formula, system, theory, remark, energy to detach one atom as an isolated adatom [eV]
Mg_5 on unpassivated Ge(100) p(2×2) (buckled-dimer reconstruction), "lowest form found, unreacted with the surface", r2SCAN+rVV10, "this method missed its lab check; an atom lies within the surface; may include a change of the surface itself; a larger cell may hold a lower, longer shape; the flat form isn't level", 0.35
3-atom W cluster on TiN(111) capped by 1 ML NH occupying the N sites of the following layer, "lowest form found, unreacted with the surface", DFT-PBEsol, the same calculation in r2SCAN+rVV10 missed its lab check; rests on an intact structure that is metastable against reacting with the surface; an idealized termination, 0.82
a 4-atom Mo cluster on bare monoclinic WO3(001), "lowest form found, unreacted with the surface", r2SCAN+rVV10, this method missed its lab check; an atom lies within the surface; may include a change of the surface itself; includes a change of depth between the clusters; rests on an intact structure that is metastable against reacting with the surface, -0.38
cluster of 4 Co atoms on the bare IrO2(110) surface, "lowest form found, unreacted with the surface", RPBE, the same calculation in r2SCAN+rVV10 missed its lab check; may include a change of the surface itself; rests on an intact structure that is metastable against reacting with the surface; the thin slab distorts, 0.84
Mg ad-cluster of 4 atoms on Al(111), "lowest form found, unreacted with the surface", RPBE, the same calculation in r2SCAN+rVV10 missed its lab check; the program warned about an electronic state, 0.43